AlPdHf4 (I422) was studied in r2SCAN meta-GGA, where its enthalpy of formation equals -0.37 eV per atom.
calcium gallate (CaGa2O4) (P21/m) was studied in DFT-LDA, where its electron effective mass equals 0.33 m₀.